| Compound | Case | Theory | Remark | Shortest indium–selenium distance for 4-coordinate indium [Å] | Distance from 4-coordinate In to its farthest Se neighbor [Å] | d(In–Te) for 4-fold coordinated In [Å] | Shortest indium–selenium distance for 6-coordinate indium [Å] | Distance from 6-coordinate In to its farthest Se neighbor [Å] | Shortest indium–tellurium distance for 6-coordinate indium [Å] |
|---|---|---|---|---|---|---|---|---|---|
| an α-In2Se3-type monolayer of In2Se2Te (Se-In-Te-In-Se from the bottom) | uniform polarization reversal at fixed lattice, at the transition state | r2SCAN+rVV10 | not checked against measurements | 2.64 | 2.68 | 2.72 | 2.67 | 2.72 | 2.98 |